compound  symmetry  theory  remark  magnetization M [μ_B/atom]
Ta3Ru4Ge  Im-3m  DFT (PBEsol)  -  0.0
Zn2Nb2Te5  P1  r²SCAN+rVV10  the magnetic order is undecided  0.0
Sc3Pt3SiP2  P-62m  DFT (r2SCAN)  -  0.0
CuAuCrO5  R-3  r²SCAN+U  -  0.0
Sr5GeP2  P21/c  hybrid DFT (HSE06)  -  0.0
TcFe2B  Cmcm  DFT (r2SCAN)  -  0.0
Cu2HfO3  C2  DFT (r2SCAN)  -  0.0
Cd9Br16  R-3  r²SCAN+rVV10  -  0.0
YZrIrO6  P21/c  hybrid DFT (HSE06)  -  0.0
Hf2Ta4VW6  R-3m  DFT (r2SCAN)  -  0.0
Ba3V2O7  P21/m  DFT (r2SCAN)  -  0.0
AlTiN  P63/mmc  DFT (r2SCAN)  the magnetic order is undecided  0.1